| Crystal | Case | Theory | Remark | Result |
|---|---|---|---|---|
| α-cristobalite SiO2(101) with a single-silanol surface concentration of 4.9 × 10¹⁴ cm⁻² | reaction O-WF5* + AcOH → O-WF4(OAc)* + HF (co-reactant's ligand exchange; following O-H* + WF6 → O-WF5* + HF; the grafted W is bonded to one O of the surface), 1.63 nm² surface cell | transition-state theory on HSE06-D3(BJ)//r2SCAN+rVV10 | r2SCAN+rVV10 missed its lab check on barriers; a lower path may exist | log10 of the rate of crossing the barrier in s⁻¹ (from the gas at 1 Torr, per free site, 100 °C) -3.6; log10 of the rate of crossing the barrier in s⁻¹ (from the gas at 1 Torr, per free site, 200 °C) -3.0; log10 of the rate of crossing the barrier in s⁻¹ (from the gas at 1 Torr, per free site, 300 °C) -2.6; log10 of the rate of crossing the barrier in s⁻¹ (from the gas at 1 Torr, per free site, 400 °C) -2.3; log10 of the rate constant of crossing the barrier in s⁻¹ (from the adsorbed state, 100 °C) -3.6; log10 of the rate constant of crossing the barrier in s⁻¹ (from the adsorbed state, 200 °C) -0.5 |
| m-HfO2 | In_Hf-N_O pair, charge +1, spin 1/2, on the O site with 3 Hf at a mean 2.08 Å, about C1 symmetry, nucleus: N with 1 O at 1.39 Å and 2 Hf at 2.14 to 2.25 Å, part of the defect and with the most spin | HSE06 | - | net p spin on the atom (in its PAW sphere) 0.525 electrons |